1. two-Si-backed N dangling-bond trap near the Si$_{3}$N$_{4}$-on-Si(001) interface, 0.1 Å into the Si from interface 2, total charge +1, reaction: N-H → bare N + H in a nearby bond: HSE06 (remark: one path at one site in one model; the products have a lower arrangement; not checked against measurements) energy of the final state relative to the neutral passivated site alone and a hole at the valence edge of Si 2.51 eV